Calculated properties

According to r2SCAN+rVV10, (La,Si):HfO2, tetragonal P42/nmc, 12.5% La plus 6.25% Si cation-site substitution with compensating vacancies on 3.12% of O sites (0 GPa, Hf26La4Si2O62 quasirandom supercell, single configuration) (remark: the tetragonal cell is distorted, and is tetragonal only on average) has a mean Bader charge of La of 2.15 e, a mean Bader charge of Hf of 2.73 e, a mean Bader charge of Si of 3.31 e and a mean Bader charge of O of -1.39 e.